Formula, Space group, Method, Bulk modulus [GPa]
Te2SeO7, Pmn21, r2SCAN+rVV10, 35